First-principles data

At the DFT-PBEsol level, the band of the O-H stretch of weakly hydrogen-bonded OH bonded to Si (the lower in wavenumber of 2 such; 2 modes per cell) at the reacting site before the step O-H* + SiMe3Cl → O-SiMe2Cl* + CH4 on low-cristobalite SiO2(101) (single-silanol coverage: 4.9 nm⁻²) (1.6 nm² per periodic cell) (remark: not checked against measurements; rough, from few k-points) shows an IR intensity per cell summed over both in-plane directions of 1100 km/mol.
At the r2SCAN+rVV10 level, the band of the scissor of NH2 bonded to Si (one mode per cell) at the reacting site after the step N-HfCl3* + N2H4 → N-HfCl2(NHNH2)* + HCl (earlier: HfCl4 binds at N-H and loses Cl as HCl) on β-Si3N4(0001) with NH2 and NH coverages of 6.0 and 6.0 nm⁻² (1.5 nm² per periodic cell) (remark: not checked against measurements; the product may have lower forms) shows an integrated IR absorption intensity per cell, polarised along the surface normal of 19 km/mol.
According to DFT-PBEsol, the band of the antisymmetric N-C stretch of CH2 bonded to C and N (mixed with the rock of CH3 bonded to C; one mode per cell) at the reacting site before the step O-SiH2(NEt2)* + H2O → O-SiH2(OH)* + HNEt2 (earlier: SiH2(NEt2)2 binds at O-H and loses NEt2 as HNEt2) on amorphous InGaZnO4 with 6.9 OH per nm² (1.2 nm² cell) (remark: not checked against measurements; one small patch, and a learned potential made the glass; rough, from few k-points) has an IR intensity per cell summed over both in-plane directions of 39 km/mol.
According to DFT-PBEsol, the band of the Si-B stretch of BH2 bonded to Si and Sn (one mode per cell) at the reacting site after the step BH3(g) → BH2* + H* (at the two atoms of one dimer (bare Si and bare Sn)) on clean, 2×1-reconstructed (001) face of silicon (2.4 nm² per periodic cell) (remark: not checked against measurements; the product may have lower forms) has an integrated IR absorption intensity per cell, polarised along the surface normal of 0.5 km/mol.
According to r2SCAN+rVV10, the band of the antisymmetric Hf-O stretch of OH bonded to two Hf (the higher in wavenumber of 2 such; one mode per cell) at the reacting site after the step O-HfCl3* + H2O → O-HfCl2(OH)* + HCl (earlier: HfCl4 binds at O-H and loses Cl as HCl) on amorphous HfO2 with 6.7 OH/nm² (1.2 nm² per periodic cell) (remark: not checked against measurements; one small patch, and a learned potential made the glass; the product may have lower forms; less sure, as it couples to atoms that were held) has an integrated IR absorption intensity per cell, polarised along the surface normal of 14 km/mol.
According to DFT-PBEsol, the band of the antisymmetric C-H stretch of CH3 bonded to C (4 modes per cell) at the reacting site after the step ZnEt2 → ZnEt* + Et* on clean Ru(0001) (1.0 nm² per periodic cell) (remark: not checked against measurements; the product may have lower forms) has an integrated IR absorption intensity per cell, polarised along the surface normal of 9.2 km/mol.